First-principles data

According to transition-state theory on HSE06-D3(BJ)//r²SCAN+rVV10, the reaction PH3(g) → PH2* + H* (dissociative adsorption; PH2 goes to the Al atom and H to the As atom) at two bonded surface atoms (bare Al and bare As) on clean GaAs (110) (1.35 nm² cell) (remark: r2SCAN+rVV10 missed its lab check on barriers) has a log10 of the reaction rate per free site in s⁻¹ from the gas at 1 Torr and 400 °C of 0.4, a log10 of the reaction rate per free site in s⁻¹ from the gas at 1 Torr and 550 °C of 0.8, a log10 of the reaction rate per free site in s⁻¹ from the gas at 1 Torr and 700 °C of 1.2, a log10 of the rate constant in s⁻¹ from the adsorbed state at 400 °C of 2.5, a log10 of the rate constant in s⁻¹ from the adsorbed state at 550 °C of 4.4 and a log10 of the rate constant in s⁻¹ from the adsorbed state at 700 °C of 5.6.
According to DD-r²SCAN, the tin-fluorine pair (Sn_Ga–Fᵢ) in α-gallium mononitride (in its lowest form at each charge) (remark: not checked against measurements) has an Ω_rel at q = 0 of 13.8 Å³, a slope of the defect formation energy versus biaxial strain in the (001) plane (tensile positive) for charge state 0 of -282 meV/%, a strain sensitivity of the defect formation energy under [100] uniaxial tensile stress, signed minimum over orientations (q = 0) of -100 meV/% and a rate of change of the formation energy with uniaxial-stress tensile strain along [100], q = 0, highest value over orientations of -86 meV/%.
At the rev-vdW-DF2 on r²SCAN+rVV10 geometries level, one He atom in Y₂Si₂O₇ with an amorphous structure (at one cell's lowest site, centred 2.57 Å from the nearest atom of the undisturbed glass, closest contact He to O 2.60 Å) (remark: not checked against measurements; a learned potential made the glass) shows an energy of solution from the gas phase (negative if energetically favourable) of 0.04 eV.
According to DD-PBE0 on HSE06 geometries, the lithium-vacancy pair (LiMg–VO) in rock-salt magnesium monoxide (charge 0, spin 1/2, about C4v symmetry, nucleus: Mg with 5 O at 2.04 to 2.12 Å, 3.12 Å from the atom with the most spin, mean of 4 alike) (remark: the isotropic part lacks core polarization) has an A_iso(²⁵Mg) of -12.7 MHz and a ²⁵Mg axial hyperfine parameter b (A∥ = a + 2b) of -1.48 MHz.
At the rev-vdW-DF2//r²SCAN+rVV10 level, the etch step Cl(g) → Cl (on its neighbour Si), with none of the surface's bonds parted (the first reaction of Cl• near the Si-Si back bond of (*Si)2(*SiCl)SiCl; doped with As; As in place of a subsurface Si, two bonds from the site) on Si(100)-(2×1) surface with every surface dimer terminated by one Cl per atom (1.18 nm² cell) (remark: r2SCAN+rVV10 missed its lab check on barriers; a lower path may exist; another bond may react more easily; semilocal DFT tends to lower or remove radicals' barriers; the etchant has already bound at the start; the product is barely a minimum; the saddle covers only part of the step; the saddle may be that of another motion) shows a reverse activation barrier, E_a,rev of 0.01 eV.
At the HISS level, carbon on the oxygen site with added hydrogen near the interface of a-SiO₂ on a-InGaZnO₄ (2.5 Å into the amorphous InGaZnO4 from interface 2) (remark: one site in one model; includes a wider rearrangement of the stack; an unsure charge correction; the passivant doesn't stay bonded at the defect; not checked against measurements) shows a hydrogen binding energy (positive when bound, relative to the free atom) for a charge-conserving reaction at q = +6 of 2.99 eV, a hydrogen binding energy (positive when bound, relative to the free atom) for E_F at the top of the valence band of amorphous InGaZnO₄ of 6.16 eV and an E_b(H) at E_F = midgap of a-InGaZnO₄ (vs. free H atom, E_b > 0 means bound) of 4.38 eV.
At the HSE06-D3(BJ)//r²SCAN+rVV10 level, the etch step (*Ge)(*Si)(*SiH)GeF + HF(g) → (*Ge)(*SiH)GeF2 + *SiH (HF breaking the Ge-Si back bond) on H-covered Si₀.₅Ge₀.₅(100) surface (2×1, 1 H on each dimer atom) (at the Ge that starts bonded to F at 1.77, Si at 2.40, Si at 2.46 and Ge at 2.44 Å, whose 2.40 Å bond breaks, 1.22 nm² cell) (remark: not checked against measurements; one random arrangement of the alloy) shows an adsorption energy E_ads before reaction (negative = exothermic) of -0.49 eV and a ΔE_rxn from isolated reactants to product of 0.08 eV.
At the HSE06 level, F on O's site next to Zr on Hf's site in HfO2 (Pca21) (in its lowest form at each charge) (remark: not checked against measurements) shows a change in charged-state formation energy at E_F = VBM, q = +1, hydrostatic ΔV/V = -1.5% of 17 meV, a change in charged-state formation energy at E_F = VBM, q = +1, hydrostatic ΔV/V = +1.5% of -24 meV, a change in defect formation energy at -2% biaxial strain in the (001) plane for charge state +1, with the Fermi level at the VBM of 52 meV, a change in defect formation energy at +2% biaxial strain in the (001) plane for charge state +1, with the Fermi level at the VBM of -53 meV, a ΔE^f (q = +1, E_F = E_v, σ ∥ [100], ε = -1%) of 26 meV and a ΔE^f (q = +1, E_F = E_v, σ ∥ [100], ε = +1%) of -26 meV.
According to BEEF-vdW on rev-vdW-DF2 geometries, an ordered monolayer of the amine C10H6F17N (R-NH2 → RNH2*, R = 1H,1H,2H,2H-perfluorodecyl) on unmodified cobalt (0001) (3.17 molecules per nm², 1 per cell) (remark: not checked against measurements) has an energy change per molecule on reaction of the gas with the uncoated surface (negative if energy is released) of -1.31 eV and a work function of the bare surface of 5.14 eV.
According to DD-r²SCAN, the boron-oxygen pair (BSi–ON) in beta-trisilicon tetranitride (P6₃/m) (on the N site with 3 Si neighbours at a mean 1.74 Å, net spin 1 μB at charge -1 and 0 μB at charge -2, in a metastable form at charge -2) (remark: one charge is never the lowest (negative U); the pair isn't bound at some charges; such values missed their lab check) has a reorganization energy in charge state -1, from the optimized geometry of charge state -2 of 1.92 eV, a Huang–Rhys factor in charge state -1, starting from the geometry of charge state -2 of 33, an effective vibrational quantum ħΩ at charge -1 along the generalized coordinate Q between charge states -1 and -2 of 54 meV, a reorganization energy in charge state -2, from the optimized geometry of charge state -1 of 1.41 eV, a Huang–Rhys factor in charge state -2, starting from the geometry of charge state -1 of 22 and an effective vibrational quantum ħΩ at charge -2 along the generalized coordinate Q between charge states -1 and -2 of 60 meV.
According to PBEsol, diffusion of interstitial tantalum in zinc-blende indium monophosphide (F4̄3m) (path: the lowest for long-range travel, charge +4) (remark: the same calculation in r2SCAN missed its lab check) has a pressure derivative of the migration barrier, dE_m/dP of 5.5 Å³, a ∂E_m/∂ε_biax in the (001) plane, tensile strain positive of -20 meV/%, a smallest signed change in migration barrier per unit tensile strain over all orientations, uniaxial stress along [110] of -19 meV/% and a highest change in migration barrier per unit tensile strain over all orientations, uniaxial stress along [110] of 0 meV/%.
According to RPBE//rev-vdW-DF2, the reaction Mo(CH2CHCH2)Cp(CO)2* + O* → Mo(CH2CHCH2)(CO)2* + cyclo[CH(O)CHCHCHCH]* on Mo(110) precovered with 9.1 O per nm² (1.75 nm² cell) (remark: the layer rearranges into a higher form than its reference, and a lower one may exist; the barrier may be too low, as DFT didn't follow the whole path; only an estimate, as no saddle converged) has an activation barrier from reactants adsorbed at infinite separation of 3.66 eV.